| crystal | theory | magnetic moment [Bohr magnetons per atom] | measured |
|---|---|---|---|
| L12 MnNi3 | r²SCAN | 1.39 | saturation moment per atom 1.1 μB (Cu3Au(L1_2) type, ordered, extrapolated to 0 K, highest reported value) |